Task: estimate the GGA-PBEsol result for α-HfW2O8.
Answer: G 32 GPa and Young's modulus (Y) 87 GPa

Task: estimate the HSE result for CdZnSn2O6 (space group R-3).
Answer: computed electronic band gap 3.05 eV

Q: What does r²SCAN give for BaSrCa4Ru8Si8 (space group Amm2)?
A: The average surface energy γ_avg of the Wulff particle is 0.64 J/m2, the largest {hkl} Wulff area fraction is 73 %, the flatness of the minimum-surface-energy crystal shape is 5.49, the Wulff shape elongation is 1, the Wulff crystal sphericity is 0.59 and the formation energy of a 5 nm nanoparticle is -0.554 eV/atom.

Q: What does r²SCAN give for BaTb2O4 (space group C2/m) (without spin polarization)?
A: The ΔH_f is -3.54 eV/atom.

Q: What does r2SCAN+rVV10 give for GdIn11Ge6Te35Se (space group P1)?
A: The V/N is 37.3 Å^3/atom.

Task: estimate the r2SCAN+rVV10, with faces that a learned potential relaxed and DFT didn't result for Sr2La3Ge3 (space group P6_3/mcm) (face: (0 0 1)).
Answer: formation energy of a 5 nm nanoparticle from MLIP-relaxed slabs (no DFT relaxation) -0.570 eV/atom

Task: estimate the HSE result for GaAsO4 (space group P21/c).
Answer: computed direct band gap 4.69 eV and computed energy gap including spin-orbit interaction 4.55 eV

Q: What does r²SCAN give for YHf2N3(10-12) (space group P-3m1)?
A: The surface energy per unit area is 1.54 J/m2.